Simulation summary

monoclinic Sc3Pt3Al8 (#12) by r2SCAN meta-GGA -> bulk modulus 121 GPa
trigonal Zr2Ni4GaAl (#164) by r2SCAN meta-GGA -> bulk modulus 163 GPa
cubic Cs2Ba2(CO3)3 (#199) by r2SCAN meta-GGA -> bulk modulus 41 GPa
tetragonal LaNiAl6 (#123) by r2SCAN meta-GGA -> bulk modulus 91 GPa
tetragonal YRh2Si2 (#129) by r2SCAN meta-GGA -> bulk modulus 168 GPa
tetragonal Sr2Sc2Sb2S (#139) by r²SCAN+rVV10 -> bulk modulus 54 GPa
Ba2SmCu3O6 (P4/mmm) by r2SCAN meta-GGA -> bulk modulus 105 GPa
LaAlF6 (Fm-3m) by r2SCAN meta-GGA -> bulk modulus 87 GPa
Ti4CoZn (P4/mmm) by r2SCAN meta-GGA -> bulk modulus 130 GPa
cubic YMgNiZn (#216) by r2SCAN meta-GGA -> bulk modulus 76 GPa
cubic Sc6ZrSe8 (#225) by r2SCAN meta-GGA -> bulk modulus 79 GPa
Ca2Ni7 (R-3m) by r2SCAN meta-GGA -> bulk modulus 123 GPa
NaZnSb (P4/nmm) by r2SCAN meta-GGA -> bulk modulus 34 GPa
monoclinic AgCrTe4 (#10) by r²SCAN+rVV10 -> bulk modulus 36 GPa
monoclinic TlIn5Se7 (#11) by r²SCAN+rVV10 -> bulk modulus 42 GPa
orthorhombic BaAgAl2 (#63) by r2SCAN meta-GGA -> bulk modulus 46 GPa
tetragonal Mn2VGe (#123) by r2SCAN meta-GGA -> bulk modulus 94 GPa
orthorhombic TaTe5 (#63) by r²SCAN+rVV10 -> bulk modulus 23 GPa
tetragonal Zr5Al11 (#99) by r2SCAN meta-GGA -> bulk modulus 109 GPa
tetragonal HoAu2 (#139) by r2SCAN meta-GGA -> bulk modulus 114 GPa
rhombohedral Ni3In2Se2 (#166) by r2SCAN meta-GGA -> bulk modulus 80 GPa
tetragonal HfTi2Pd4Sb4 (#121) by r2SCAN meta-GGA -> bulk modulus 116 GPa
In4SnSe7 (Pc) by r²SCAN+rVV10 -> bulk modulus 24 GPa
tetragonal Zr2Ni2Pd2InAl (#115) by r2SCAN meta-GGA -> bulk modulus 157 GPa
rhombohedral Mg4Pd5Sb4 (#160) by r2SCAN meta-GGA -> bulk modulus 96 GPa
monoclinic Sr4Pd4O11 (#6) by r2SCAN meta-GGA -> bulk modulus 135 GPa
rhombohedral La8As3Se5 (#166) by r²SCAN+rVV10 -> bulk modulus 74 GPa
orthorhombic Cu(PF6)F (#74) by r2SCAN meta-GGA -> bulk modulus 20 GPa
tetragonal ZrAl2Ge (#139) by r2SCAN meta-GGA -> bulk modulus 114 GPa
Sc3NbSn2C2 (P3m1) by r2SCAN meta-GGA -> bulk modulus 115 GPa
tetragonal Ba3Y2O6 (#139) by r2SCAN meta-GGA -> bulk modulus 91 GPa
spinel MnCr2S4 by r2SCAN meta-GGA -> bulk modulus 88 GPa